Simulation summary

trigonal Tl3SbO3 (0001) (No. 147) by r2SCAN+rVV10 → semilocal IP 4.03 eV, EA (semi-local DFT) 2.89 eV
cubic LiPaN2 (No. 225) by HSE → calculated band gap E_g 2.70 eV